## In2SiS3 (P-1)
r2SCAN+rVV10 results
monolayer thickness excluding van der Waals radii: 4.14 Å
bulk layer spacing d: 5.86 Å
closest atomic contact between neighboring layers: 3.37 Å

## MnSiS4 (C2/m)
r2SCAN+rVV10 results
monolayer thickness excluding van der Waals radii: 2.62 Å
monolayer strain on release from the crystal: 0.0 %
bulk layer spacing d: 5.77 Å
closest atomic contact between neighboring layers: 3.67 Å

## CaAgTeBr (R-3m)
r2SCAN+rVV10 results
monolayer thickness excluding van der Waals radii: 10.62 Å
monolayer strain on release from the crystal: -0.4 %
bulk layer spacing d: 13.44 Å
closest atomic contact between neighboring layers: 3.89 Å

## CaCo (R-3m)
r2SCAN+rVV10 results
monolayer thickness excluding van der Waals radii: 3.83 Å
monolayer strain on release from the crystal: 1.9 %
bulk layer spacing d: 7.66 Å
closest atomic contact between neighboring layers: 4.25 Å

## BeCN2 (Cm)
r2SCAN+rVV10 results
monolayer thickness excluding van der Waals radii: 0 Å
monolayer strain on release from the crystal: 0.0 %
bulk layer spacing d: 3.16 Å
closest atomic contact between neighboring layers: 3.12 Å

## NaReO2F4 (P-42_1m)
r2SCAN+rVV10 results
monolayer thickness excluding van der Waals radii: 7.43 Å
monolayer strain on release from the crystal: 0.0 %
bulk layer spacing d: 9.08 Å
closest atomic contact between neighboring layers: 3.03 Å

## germanium(II) oxide (GeO) (Pca2_1)
r2SCAN+rVV10 results
monolayer thickness excluding van der Waals radii: 2.31 Å
bulk layer spacing d: 5.27 Å
closest atomic contact between neighboring layers: 3.75 Å

## Ca2AgSi (R3m)
r2SCAN+rVV10 results
monolayer thickness excluding van der Waals radii: 3.54 Å
monolayer strain on release from the crystal: 1.2 %
bulk layer spacing d: 7.19 Å
closest atomic contact between neighboring layers: 4.29 Å